hexagonal Bi3Ca5 in P63/mcm, Bi-site Cd, 1 out of 12 | r²SCAN+SOC (remark: doubtful: it includes the strain energy of another functional's geometry) | substitution energy: 2.03 eV
MnAl12 in Im-3, Si substituting for Mn, 1 in 4 | r²SCAN-L (remark: doubtful: it includes the strain energy of another functional's geometry) | substitution energy: 3.67 eV
orthorhombic Ag3PSe4 in Pmn21, Se-site Ge (site 1 of 3), 1 out of 16 | PET-OMat-S (machine-learned potential) | substitution energy: 1.16 eV
tetragonal CuAg6 in I4/mmm, Ag-site Cd (site 1 of 3), 1 out of 30 | r²SCAN+SOC (remark: doubtful: it includes the strain energy of another functional's geometry) | substitution energy: -0.19 eV
orthorhombic SnAu3Ba2Sb4 in C222, Ba-site Y, 1 out of 6 | HSE06 hybrid DFT | substitution energy: 0.78 eV
Sb4Te3 in R-3m, Hf substituting for Sb (6-fold site), 1 in 16 | HSE06 hybrid DFT (remark: doubtful: it includes the strain energy of another functional's geometry) | substitution energy: -1.59 eV
Sc9ZrAl2 in P4/mmm, Cd substituting for Al, 1 in 4 | BEEF-vdW | substitution energy: 0.54 eV
Bi2Ge3O9 in P63/m, Ru substituting for Ge, 1 in 6 | r²SCAN+rVV10 | substitution energy: 3.68 eV
hexagonal GaHf3N2 in P63/mmc, N-site S, 1 out of 16 | r2SCAN meta-GGA (remark: doubtful) | substitution energy: 2.35 eV
hexagonal Ti6CSb2 in P-62m, C-site Si, 1 out of 6 | HSE06 hybrid DFT | substitution energy: -1.39 eV
wolframite-type ScTaO4 in P2/c, Mo substituting for Ta, 1 in 4 | DFT-LDA (remark: doubtful: it includes the strain energy of another functional's geometry) | substitution energy: 4.14 eV
Sr2Cr3As2O2 in C2, Si substituting for As, 1 in 8 | DFT (PBEsol) | substitution energy: 0.93 eV